Relaxed structures from a DFT study of interstitial Ga near the interface of amorphous HfO2 on amorphous In3GaZn2O8

They can include metastable forms and reference structures, such as a clean host or a free molecule. Learned potentials proposed many of the starting structures, and made any amorphous part.

A periodic cell (Ga11Hf40In30O160Zn20, charge +3), relaxed in r2SCAN:
261
Lattice="11 0 0 0 11 0 0 0 26.6804" pbc="T T T"
O 7.971 1.327 0.047
In 1.778 9.255 0.202
O 4.432 5.67 0.28
O 4.036 0.226 0.625
O 3.558 8.286 0.618
Zn 7.015 2.88 0.666
Ga 0.834 4.113 0.705
O 10.469 5.495 0.908
In 9.793 1.795 1.019
O 0.35 7.838 1.128
Zn 4.581 1.986 1.206
O 6.758 9.919 1.241
O 7.136 4.871 1.263
Zn 6.887 7.906 1.752
In 9.889 9.383 1.784
O 0.879 10.295 1.816
O 0.598 2.665 1.933
O 1.921 5.105 1.916
In 3.703 6.534 1.996
In 4.673 9.717 2.003
O 8.701 7.563 2.224
O 9.19 0.26 2.449
Zn 7.203 0.409 2.412
In 8.875 5.309 2.358
Ga 0.718 6.468 2.41
In 1.798 1.026 2.509
O 6.391 2.336 2.49
O 3.484 2.253 2.745
O 9.144 3.182 2.73
O 5.253 7.774 2.816
Zn 6.117 4.244 2.955
O 2.14 7.354 3.191
O 3.103 10.473 3.273
Zn 2.972 3.996 3.376
O 4.552 5.15 3.47
O 5.759 10.778 3.637
O 10.466 5.928 3.685
In 1.622 9.169 3.891
O 10.445 9.16 3.912
In 10.933 3.485 4.038
O 7.541 5.346 4.038
Zn 4.306 0.946 4.085
Zn 7.846 2.472 4.055
O 0.625 1.338 4.32
In 9.203 7.512 4.535
In 9.915 0.119 4.581
In 5.593 6.68 4.728
O 1.761 4.076 4.819
O 7.225 8.075 4.842
O 7.988 0.699 4.938
In 6.592 9.928 5.4
O 9.6 3.617 5.58
O 3.443 1.398 5.666
O 6.907 3.074 5.684
O 3.714 6.962 5.727
Ga 7.911 4.671 5.838
O 1.817 9.282 5.925
In 1.496 1.132 6.345
In 2.533 5.298 6.33
O 6.237 5.566 6.353
O 4.711 9.713 6.413
O 10.629 0.04 6.548
O 9.804 7.964 6.474
Ga 3.329 8.48 6.692
Zn 5.397 3.545 6.933
In 7.562 1.448 7.007
Zn 0.223 9.143 7.041
Ga 4.208 0.395 7.062
O 7.47 10.364 7.218
O 8.759 5.335 7.365
O 5.526 1.562 7.486
O 0.897 5.561 7.501
O 3.771 4.266 7.559
In 10.482 3.986 7.662
Ga 9.081 7.067 7.887
O 2.652 0.266 7.988
O 0.8 2.291 7.951
O 9.045 2.341 8.071
Zn 6.311 6.06 8.194
O 2.847 8.058 8.404
In 10.243 0.581 8.595
O 7.485 7.566 8.716
O 6.3 4.085 8.786
O 0.427 9.76 8.884
Zn 1.391 6.716 9.036
In 6.979 9.66 9.107
O 10.334 7.048 9.251
Zn 2.064 1.963 9.415
Zn 5.403 1.318 9.525
In 4.289 4.455 9.622
In 2.541 9.785 9.605
O 4.949 10.385 9.587
O 7.278 1.24 9.694
O 8.995 10.044 9.745
In 7.974 3.377 9.775
O 9.996 4.258 9.785
O 3.945 2.436 9.902
O 5.256 6.411 9.851
O 2.613 5.659 10.248
Ga 10.44 8.798 10.278
O 10.402 1.214 10.533
O 1.254 8.019 10.728
O 2.275 0.466 10.79
Ga 9.766 5.92 10.766
In 6.981 7.063 11.03
In 3.743 7.206 11.096
O 1.626 2.976 11.205
O 7.975 5.261 11.162
O 6.599 9.081 11.17
In 8.492 0.582 11.259
O 9.133 7.665 11.34
In 10.579 3.051 11.594
O 3.495 9.157 11.61
Ga 5.113 10.119 11.575
O 8.476 2.7 11.78
Zn 0.717 0.391 11.87
In 3.543 1.921 11.957
O 4.049 4.086 12.073
In 2.015 4.806 12.113
O 10.765 9.707 12.1
O 5.422 0.885 12.213
O 10.848 5.255 12.165
O 5.368 6.781 12.556
In 1.326 8.369 12.804
Zn 8.053 4.231 12.9
O 8.024 10.687 13.023
In 9.108 8.802 13.117
O 10.814 1.532 13.168
Ga 4.985 5.106 13.247
O 2.58 6.611 13.194
O 2.629 1.01 13.615
O 5.191 9.85 13.672
O 6.397 4.095 13.778
O 10.696 7.524 13.89
O 1.229 3.948 13.958
Zn 5.857 8.047 14.018
O 7.706 7.686 14.063
Hf 6.378 0.389 14.207
O 9.202 4.61 14.401
Hf 10.976 5.607 14.358
Zn 3.384 10.369 14.363
Zn 9.8 0.73 14.674
Hf 1.192 2.055 14.69
O 2.232 8.781 14.705
O 4.341 5.289 14.998
O 5.227 1.921 15.072
Hf 3.175 6.981 15.314
O 8.123 0.353 15.389
O 0.525 10.984 15.387
Zn 8.3 6.715 15.552
O 10.428 2.426 15.676
Hf 5.849 3.879 15.739
O 4.909 7.991 15.719
O 1.508 5.931 15.8
O 2.491 2.364 16.23
O 5.877 10.735 16.177
O 7.517 2.764 16.342
O 10.013 5.946 16.257
O 3.167 10.677 16.348
Hf 9.252 3.869 16.401
O 7.02 5.399 16.375
Hf 1.362 9.739 16.637
Hf 4.378 1.196 16.806
O 7.684 7.927 17.058
Hf 7.871 0.887 17.291
O 4.69 3.412 17.345
O 2.55 7.793 17.291
O 10.859 8.259 17.329
Hf 5.884 8.945 17.255
O 0.183 4.102 17.573
Hf 0.652 6.371 17.601
O 9.604 10.645 17.657
Hf 2.052 3.276 17.916
O 8.668 4.598 18.229
O 6.001 1.27 18.26
O 9.264 2.017 18.292
Hf 7.105 5.982 18.337
Hf 9.123 8.776 18.318
O 5.343 7.296 18.387
O 7.327 10.047 18.514
O 1.404 10.593 18.502
O 3.412 1.835 18.666
O 2.243 5.179 18.678
O 4.636 9.788 18.72
O 0.902 2.087 19.088
Hf 3.549 8.054 19.141
Hf 10.546 0.493 19.269
Hf 5.257 2.949 19.366
Hf 10.109 3.629 19.389
O 6.104 4.724 19.413
O 10.726 5.858 19.487
O 8.394 7.132 19.452
O 1.511 7.705 19.74
Hf 2.665 0.516 20.049
O 10.158 9.353 19.977
Hf 6.29 10.962 20.135
O 6.849 2.206 20.459
Hf 1.594 5.759 20.576
O 3.719 6.617 20.58
O 4.614 1.018 20.728
O 9.91 1.932 20.728
O 8.817 4.436 20.78
O 3.007 9.557 20.756
O 0.792 0.092 20.99
O 0.591 3.991 20.968
O 4.317 3.638 21.068
Hf 9.389 6.324 21.074
O 8.034 10.904 21.094
Hf 0.819 9.014 21.212
O 2.391 1.869 21.628
O 5.885 9.541 21.573
Hf 7.538 3.345 21.886
O 0.186 6.953 21.894
Hf 0.442 2.146 21.979
O 8.102 7.644 21.97
Hf 4.468 5.439 22.064
O 6.494 5.085 22.276
O 2.372 5.587 22.46
Hf 8.18 9.593 22.504
Hf 4.166 2.141 22.6
Hf 4.171 9.14 22.576
O 10.206 9.396 22.81
O 2.104 8.527 22.863
O 4.117 0.077 23.125
O 8.926 5.465 23.087
O 5.035 7.231 23.137
O 6.224 2.208 23.204
O 8.844 2.629 23.334
Hf 7.23 6.612 23.522
O 0.419 0.785 23.603
O 4.154 4.043 23.568
O 0.445 3.288 23.736
Hf 1.461 6.822 23.732
O 7.226 8.608 24.147
O 8.56 10.863 24.316
Hf 9.745 4.203 24.467
O 3.203 1.938 24.58
Hf 10.631 10.267 24.631
Hf 7.51 1.678 24.678
O 4.148 9.126 24.74
O 5.855 5.689 24.929
O 0.018 5.856 24.863
O 2.934 6.257 24.98
Hf 3.989 0.122 25.192
O 6.097 0.196 25.238
Hf 1.124 1.926 25.174
O 0.537 8.39 25.197
O 7.901 3.682 25.455
Hf 3.9 4.232 25.533
O 8.444 6.337 25.499
O 1.955 10.79 25.485
Hf 4.604 7.321 25.551
Hf 7.29 9.667 25.898
O 10.743 0.666 26.166
O 10.592 3.225 26.17
Ga 7.083 5.266 26.178
Hf 10.191 7.106 26.208
O 2.177 3.492 26.276
O 5.254 2.996 26.404
O 9.275 9.108 26.353
O 6.321 7.911 26.512

A periodic cell (Ga11Hf40In30O160Zn20, charge +3), relaxed in HSE06:
261
Lattice="11 0 0 0 11 0 0 0 26.6804" pbc="T T T"
O 7.899 1.364 0.181
In 1.74 9.277 0.175
O 4.578 5.726 0.283
Zn 7.07 3.176 0.451
O 4.215 0.283 0.647
O 3.515 8.317 0.581
Ga 0.889 4.107 0.704
O 10.524 5.496 0.915
In 9.794 1.816 1.011
O 0.347 7.864 1.104
Zn 4.713 2.036 1.287
O 7.177 5.008 1.269
O 6.808 9.823 1.277
In 9.925 9.418 1.77
O 0.896 10.321 1.82
O 0.617 2.679 1.943
O 1.988 5.147 1.865
In 3.723 6.599 1.953
In 4.665 9.745 1.966
Zn 7.206 0.55 2.094
O 8.795 7.573 2.202
O 9.205 0.274 2.438
O 6.442 2.484 2.41
In 8.94 5.307 2.354
Ga 0.751 6.484 2.369
Zn 7.028 8.22 2.445
In 1.811 1.055 2.518
O 3.492 2.275 2.753
O 9.18 3.204 2.76
Zn 6.18 4.366 2.928
O 5.172 7.856 2.888
O 2.153 7.392 3.147
Zn 3.012 4.044 3.34
O 3.109 10.493 3.25
O 4.585 5.223 3.443
O 5.809 10.879 3.547
O 10.527 5.946 3.666
In 1.635 9.191 3.861
O 10.466 9.19 3.916
Zn 7.779 2.459 3.997
O 7.641 5.427 4.048
Zn 4.302 0.952 4.076
In 10.958 3.485 4.057
O 0.64 1.346 4.333
In 9.277 7.503 4.516
In 9.921 0.146 4.553
O 7.267 8.218 4.553
O 1.791 4.123 4.777
In 5.534 6.73 4.751
O 8.021 0.752 4.956
In 6.603 10.017 5.32
O 9.671 3.689 5.613
O 3.444 1.353 5.679
O 6.939 3.129 5.684
O 3.678 6.966 5.74
Ga 7.963 4.704 5.828
O 1.806 9.294 5.895
In 2.525 5.287 6.325
O 6.329 5.705 6.316
O 4.727 9.7 6.35
In 1.511 1.062 6.355
O 10.621 0.034 6.533
O 9.78 7.924 6.467
Ga 3.312 8.505 6.677
Zn 5.431 3.526 6.939
In 7.59 1.458 6.99
Zn 0.196 9.142 7.007
Ga 4.239 0.362 7.066
O 7.44 10.366 7.171
O 5.552 1.553 7.449
O 8.757 5.301 7.413
O 3.839 4.337 7.529
O 0.924 5.523 7.526
In 10.503 3.965 7.666
O 0.823 2.255 7.939
Ga 9.092 7.029 7.901
O 2.683 0.212 7.986
O 9.071 2.321 8.057
Zn 6.315 6.055 8.189
O 2.832 8.073 8.381
In 10.256 0.579 8.591
O 7.501 7.561 8.713
O 6.312 4.09 8.778
O 0.404 9.748 8.866
Zn 1.412 6.713 9.042
In 7.002 9.641 9.069
O 10.345 7.037 9.258
Zn 2.074 1.945 9.417
Zn 5.427 1.337 9.502
O 5.028 10.404 9.539
In 4.29 4.462 9.603
In 2.506 9.758 9.61
O 7.3 1.307 9.698
O 8.985 10.058 9.732
In 7.996 3.392 9.759
O 10.007 4.246 9.783
O 3.955 2.449 9.887
O 5.259 6.397 9.854
O 2.634 5.666 10.267
Ga 10.43 8.798 10.274
O 10.405 1.2 10.53
O 1.249 8.041 10.732
O 2.28 0.451 10.781
Ga 9.776 5.911 10.77
In 6.985 7.053 11.005
In 3.772 7.186 11.129
O 6.607 9.056 11.141
In 8.487 0.601 11.242
O 1.633 2.971 11.2
O 7.987 5.267 11.153
O 9.137 7.662 11.331
O 3.54 9.147 11.531
Ga 5.139 10.118 11.52
In 10.594 3.037 11.578
O 8.505 2.712 11.767
Zn 0.717 0.38 11.87
In 3.548 1.911 11.939
O 4.042 4.071 12.084
In 2.023 4.791 12.115
O 10.762 9.693 12.109
O 5.414 0.871 12.187
O 10.859 5.24 12.16
O 5.391 6.757 12.556
In 1.289 8.325 12.807
Zn 8.05 4.217 12.896
O 8.014 10.689 12.988
In 9.093 8.802 13.094
O 10.831 1.536 13.166
O 2.598 6.613 13.176
Ga 4.981 5.091 13.252
O 2.64 1.016 13.599
O 5.186 9.85 13.66
O 6.392 4.082 13.775
O 10.673 7.494 13.875
O 1.242 3.954 13.954
Zn 5.857 8.05 14.007
O 7.713 7.738 14.1
Hf 6.377 0.377 14.19
O 9.188 4.61 14.408
Hf 10.964 5.583 14.359
Zn 3.379 10.362 14.354
Zn 9.812 0.754 14.692
Hf 1.207 2.053 14.678
O 2.218 8.77 14.687
O 4.344 5.288 14.998
O 5.233 1.906 15.068
Hf 3.169 6.976 15.313
O 8.119 0.362 15.365
O 0.539 10.996 15.398
Zn 8.29 6.706 15.553
O 10.447 2.451 15.662
Hf 5.854 3.866 15.735
O 4.896 7.988 15.709
O 1.496 5.935 15.799
O 2.496 2.362 16.23
O 5.89 10.734 16.185
O 7.512 2.751 16.342
O 10.008 5.928 16.262
O 3.174 10.667 16.346
Hf 9.242 3.859 16.417
O 7.025 5.378 16.383
Hf 1.367 9.733 16.634
Hf 4.379 1.198 16.803
O 7.662 7.901 17.078
Hf 7.851 0.867 17.275
O 4.711 3.386 17.34
O 2.543 7.789 17.293
O 10.849 8.247 17.33
Hf 5.867 8.931 17.259
O 0.162 4.09 17.589
Hf 0.631 6.353 17.603
O 9.573 10.631 17.642
Hf 2.027 3.262 17.914
O 8.658 4.589 18.243
O 5.992 1.254 18.273
O 9.261 2.005 18.267
Hf 7.096 5.973 18.343
Hf 9.109 8.766 18.314
O 5.325 7.282 18.383
O 7.308 10.03 18.505
O 1.394 10.584 18.491
O 3.405 1.843 18.664
O 2.212 5.162 18.677
O 4.638 9.757 18.744
O 0.904 2.063 19.082
Hf 3.529 8.03 19.148
Hf 10.533 0.481 19.248
Hf 5.249 2.941 19.373
Hf 10.091 3.607 19.404
O 6.096 4.713 19.413
O 10.709 5.838 19.503
O 8.386 7.126 19.465
O 1.494 7.686 19.756
O 10.152 9.363 19.948
Hf 2.633 0.529 20.042
Hf 6.247 10.931 20.127
O 6.816 2.19 20.489
Hf 1.567 5.734 20.584
O 3.69 6.578 20.56
O 4.582 1.003 20.723
O 9.905 1.898 20.7
O 8.794 4.41 20.8
O 2.971 9.56 20.759
O 0.769 0.083 20.98
O 0.57 3.956 20.976
O 4.305 3.641 21.071
Hf 9.357 6.293 21.085
O 7.977 10.841 21.089
Hf 0.777 9.007 21.209
O 2.365 1.857 21.636
O 5.851 9.51 21.603
Hf 7.508 3.325 21.914
O 0.154 6.931 21.898
Hf 0.409 2.098 21.996
O 8.058 7.564 22.012
Hf 4.448 5.454 22.072
O 6.47 5.087 22.316
O 2.345 5.6 22.475
Hf 8.066 9.52 22.496
Hf 4.149 2.148 22.591
Hf 4.098 9.191 22.579
O 10.121 9.366 22.774
O 2.039 8.532 22.87
O 4.131 0.115 23.146
O 8.931 5.404 23.13
O 6.217 2.198 23.244
O 4.822 7.261 23.186
O 8.862 2.55 23.268
O 0.461 0.704 23.624
O 4.146 4.06 23.562
Hf 7.285 6.492 23.624
Hf 1.388 6.816 23.724
O 0.438 3.213 23.751
O 7.169 8.521 24.175
O 8.504 10.793 24.306
Hf 9.733 4.104 24.49
O 3.225 1.974 24.559
Hf 10.51 10.247 24.591
Hf 7.518 1.646 24.687
O 4.08 9.212 24.744
O 5.828 5.727 24.931
O 10.94 5.863 24.856
O 2.836 6.254 25.059
Hf 4.047 0.21 25.233
Hf 1.147 1.878 25.201
O 0.494 8.424 25.19
O 6.141 0.139 25.283
O 8.007 3.52 25.399
Hf 4.466 7.371 25.398
Hf 3.942 4.224 25.52
O 8.349 6.371 25.61
O 2.062 10.947 25.689
Hf 7.262 9.568 25.918
O 10.682 0.635 26.127
O 10.65 3.198 26.2
Hf 10.149 7.09 26.226
O 2.218 3.482 26.272
O 5.242 2.984 26.377
O 9.245 9.099 26.355
O 6.191 7.871 26.538
Ga 6.682 6.061 26.56

A periodic cell (Ga11Hf40In30O160Zn20, charge +2, net moment 1 μB), relaxed in HSE06:
261
Lattice="11 0 0 0 11 0 0 0 26.6804" pbc="T T T"
O 7.897 1.353 0.141
In 1.747 9.274 0.175
O 4.556 5.723 0.276
Zn 7.057 3.155 0.43
O 4.223 0.251 0.632
O 3.519 8.303 0.581
Ga 0.875 4.107 0.704
O 10.537 5.481 0.93
In 9.78 1.816 1.006
O 0.373 7.869 1.103
O 7.15 4.976 1.237
Zn 4.713 2.003 1.278
O 6.827 9.817 1.258
O 8.783 7.48 1.726
In 9.917 9.407 1.754
O 0.89 10.315 1.815
O 0.609 2.664 1.927
O 1.981 5.135 1.877
In 3.72 6.583 1.963
In 4.694 9.716 1.962
Zn 7.215 0.529 2.111
In 8.908 5.331 2.344
O 9.207 0.266 2.427
O 6.434 2.444 2.392
Ga 0.744 6.483 2.364
Zn 7.105 8.164 2.365
In 1.805 1.043 2.511
O 3.488 2.261 2.739
O 9.167 3.216 2.751
Zn 6.151 4.328 2.892
O 5.232 7.817 2.856
O 2.156 7.372 3.161
O 3.123 10.475 3.231
Zn 2.988 4.022 3.337
O 4.565 5.193 3.436
O 5.821 10.853 3.541
O 10.483 6.003 3.662
In 1.645 9.183 3.856
O 10.458 9.157 3.893
Zn 4.315 0.938 4.049
Zn 7.772 2.468 3.995
In 10.941 3.467 4.041
O 7.57 5.378 4.014
O 0.639 1.349 4.333
O 7.397 8.214 4.439
In 9.931 0.125 4.555
In 5.574 6.689 4.703
In 9.374 7.506 4.679
O 1.773 4.104 4.787
O 8.032 0.757 4.954
In 6.648 9.972 5.29
O 9.675 3.726 5.614
O 3.463 1.359 5.656
O 6.945 3.135 5.708
O 3.723 6.938 5.738
Ga 7.968 4.718 5.825
O 1.84 9.256 5.895
In 1.524 1.115 6.345
In 2.539 5.281 6.309
O 6.384 5.764 6.322
O 4.757 9.684 6.342
O 10.657 0.042 6.545
O 9.824 7.992 6.597
Ga 3.354 8.475 6.668
Zn 5.435 3.503 6.947
Ga 4.252 0.352 7.023
In 7.602 1.444 6.975
Zn 0.285 9.175 7.062
O 7.45 10.347 7.166
O 8.781 5.324 7.422
O 5.561 1.535 7.458
O 3.855 4.335 7.529
O 0.946 5.53 7.529
In 10.509 3.98 7.667
O 2.706 0.235 7.974
O 0.834 2.276 7.951
Ga 9.106 7.035 7.966
O 9.072 2.32 8.063
Zn 6.317 6.064 8.193
O 2.858 8.078 8.388
In 10.27 0.583 8.593
O 6.321 4.095 8.785
O 7.508 7.56 8.763
O 0.452 9.772 8.92
Zn 1.434 6.713 9.043
In 7.018 9.654 9.076
O 10.376 7.031 9.303
Zn 2.092 1.952 9.418
Zn 5.424 1.324 9.491
In 4.301 4.465 9.601
In 2.567 9.782 9.604
O 5.022 10.391 9.566
O 7.299 1.282 9.709
O 9.01 10.051 9.738
In 8.002 3.381 9.756
O 10.009 4.246 9.796
O 3.97 2.454 9.902
O 5.261 6.402 9.861
O 2.643 5.655 10.276
Ga 10.464 8.801 10.296
O 10.413 1.201 10.535
O 2.303 0.461 10.789
Ga 9.783 5.91 10.794
O 1.287 8.027 10.756
In 6.991 7.061 11.011
In 3.762 7.196 11.122
In 8.498 0.592 11.248
O 1.639 2.97 11.212
O 7.991 5.272 11.169
O 6.633 9.072 11.159
O 9.148 7.665 11.351
Ga 5.156 10.119 11.542
In 10.597 3.037 11.579
O 3.555 9.153 11.558
O 8.505 2.708 11.769
Zn 0.732 0.382 11.865
In 3.56 1.913 11.951
O 4.044 4.068 12.105
In 2.029 4.789 12.126
O 10.779 9.693 12.12
O 5.427 0.874 12.211
O 10.866 5.237 12.178
O 5.386 6.764 12.56
In 1.3 8.324 12.822
Zn 8.051 4.215 12.9
O 8.037 10.698 13.008
In 9.1 8.804 13.105
O 10.834 1.533 13.167
O 2.596 6.604 13.2
Ga 4.984 5.099 13.258
O 2.643 1.013 13.607
O 5.197 9.85 13.674
O 6.394 4.088 13.784
O 10.679 7.496 13.889
O 1.245 3.95 13.969
Zn 5.858 8.047 14.016
O 7.716 7.74 14.109
Hf 6.379 0.384 14.202
O 9.193 4.607 14.413
Hf 10.969 5.583 14.37
Zn 3.385 10.36 14.361
Zn 9.806 0.75 14.689
Hf 1.204 2.048 14.682
O 2.223 8.77 14.698
O 4.343 5.289 15.006
O 5.23 1.91 15.075
Hf 3.166 6.972 15.324
O 8.115 0.37 15.378
O 0.53 10.988 15.398
Zn 8.291 6.71 15.563
O 10.443 2.445 15.664
Hf 5.849 3.87 15.743
O 4.892 7.988 15.715
O 1.495 5.932 15.815
O 2.488 2.362 16.235
O 5.882 10.737 16.191
O 7.506 2.757 16.346
O 10.005 5.93 16.266
O 3.168 10.67 16.349
Hf 9.242 3.857 16.419
O 7.014 5.389 16.382
Hf 1.363 9.732 16.64
Hf 4.37 1.203 16.81
O 7.652 7.907 17.08
Hf 7.841 0.873 17.287
O 4.697 3.39 17.341
O 2.535 7.795 17.301
O 10.84 8.252 17.334
Hf 5.856 8.935 17.267
O 0.156 4.093 17.588
Hf 0.625 6.358 17.619
O 9.561 10.636 17.648
Hf 2.022 3.269 17.918
O 8.652 4.596 18.235
O 5.98 1.26 18.275
O 9.255 2.014 18.263
Hf 7.089 5.977 18.344
Hf 9.098 8.771 18.32
O 5.316 7.289 18.392
O 7.295 10.034 18.509
O 1.384 10.59 18.491
O 3.395 1.845 18.666
O 2.202 5.167 18.685
O 4.625 9.764 18.745
O 0.898 2.067 19.079
Hf 3.516 8.036 19.16
Hf 10.526 0.485 19.25
Hf 5.235 2.946 19.383
Hf 10.083 3.613 19.406
O 6.084 4.715 19.401
O 10.697 5.84 19.503
O 8.377 7.13 19.463
O 1.478 7.689 19.757
Hf 2.618 0.537 20.049
O 10.136 9.371 19.952
Hf 6.228 10.932 20.133
O 6.803 2.203 20.49
Hf 1.551 5.741 20.601
O 3.672 6.583 20.568
O 4.567 1.014 20.722
O 9.898 1.9 20.693
O 8.773 4.412 20.781
O 2.953 9.564 20.759
O 0.756 0.085 20.98
O 0.552 3.962 20.977
O 4.286 3.653 21.072
Hf 9.341 6.292 21.092
O 7.959 10.848 21.088
Hf 0.763 9.011 21.221
O 2.346 1.866 21.636
O 5.822 9.51 21.586
Hf 7.491 3.344 21.919
O 0.135 6.933 21.899
Hf 0.388 2.102 22.009
O 8.049 7.571 22.002
Hf 4.42 5.463 22.093
O 6.444 5.098 22.309
O 2.318 5.616 22.491
Hf 8.078 9.526 22.492
Hf 4.133 2.154 22.596
Hf 4.08 9.191 22.583
O 10.125 9.366 22.77
O 2.019 8.533 22.873
O 4.116 0.117 23.137
O 8.905 5.401 23.104
O 6.2 2.209 23.232
O 4.815 7.269 23.184
O 8.854 2.56 23.25
O 0.443 0.715 23.622
O 4.123 4.061 23.566
Hf 7.263 6.505 23.621
O 0.421 3.233 23.748
Hf 1.344 6.827 23.76
O 7.165 8.537 24.152
O 8.5 10.807 24.272
Hf 9.717 4.129 24.498
O 3.207 1.971 24.55
Hf 10.501 10.239 24.61
Hf 7.515 1.647 24.667
O 4.06 9.213 24.741
O 5.802 5.729 24.925
O 10.889 5.883 24.886
O 2.81 6.263 25.057
O 6.131 0.141 25.249
Hf 4.032 0.212 25.23
Hf 1.127 1.885 25.197
O 0.482 8.417 25.201
O 7.986 3.525 25.376
Hf 4.446 7.372 25.407
Hf 3.932 4.226 25.529
O 8.317 6.36 25.56
O 2.048 10.945 25.679
Hf 7.256 9.585 25.901
O 10.677 0.643 26.12
O 10.63 3.199 26.189
O 2.201 3.488 26.263
Hf 10.077 7.114 26.293
O 9.26 9.158 26.276
O 5.22 2.966 26.365
Ga 6.682 6.068 26.549
O 6.18 7.879 26.503
